r²SCAN + T-matrix and Boltzmann transport run on rutile GeO2, S_O, neutral defects, 1 × 10²⁰ cm⁻³, 300 K, RTA (remark: this method missed its lab check) finished: frequency up to which the spectral thermal conductivity integrates to 50% of κ_lat = 4.0 THz, phonon mean free path at 50% cumulative thermal conductivity = 48 nm